Calculated properties

r2SCAN ΔSCF on r2SCAN+rVV10 geometries gives a surface Zn atom (bonded to 3 O, and to N of the adsorbate; 1.6 Å below the adsorbate-free surface's top heavy atom) beside reacted SiH(NMe2)3 (split into C6H18N3Si (on O and Zn) and H (on Ga)) on bare, unpassivated amorphous InGaZnO4 (surface coverage 0.86 nm⁻²) (remark: its lab check passed, but had no case like this; one small patch, and a learned potential made the glass; its calibration, in a metal, may not carry over; other products may be lower) a core-level Zn 2p3/2 binding energy (from the vacuum level of the adsorbate-free surface, calibrated to one measured line) of 1027.24 eV. r2SCAN ΔSCF on r2SCAN+rVV10 geometries predicts that a surface Zn atom (bonded to 4 O; 1.2 Å below the adsorbate-free surface's top heavy atom; one of 2 alike) beside the adsorbed product of the step OH* + aniline → NHPh* + H2O on hydroxylated wurtzite ZnO(0001), with 5.6 bridging OH per nm² (coverage 0.92 per nm²) (remark: the slab has an unscreened polarization field; the slab's own field lowers the top's lines by roughly 0.2 eV against the substrate's; its calibration, in a metal, may not carry over; the product may have lower forms) has a core-level Zn 2p3/2 binding energy (from the vacuum level of the adsorbate-free surface, calibrated to one measured line) of 1024.37 eV.